Crystal, Method, Remark, Result
Mo((CH3)3CN)2Cl2 adsorbed on Mo(110), rev-vdW-DF2, "some starts fell apart, so it may be short-lived", "adsorption zero-point energy difference, adsorbed minus free state -0.07 eV; Bader charge on the adsorbate (net) -1.82 e; change in work function due to adsorption of one adsorbate per 1.75 nm² -0.96 eV; ω_max of the adsorbate (harmonic) 3022 1/cm"
SiBr3Cl surface species on tetragonal MoSi2(110) with Mo and Si in the outermost layer, rev-vdW-DF2, -, "adsorption zero-point energy difference, adsorbed minus free state -0.01 eV; Bader charge on the adsorbate (net) -0.82 e; change in work function due to adsorption of one adsorbate per 1.25 nm² 0.60 eV; ω_max of the adsorbate (harmonic) 484 1/cm"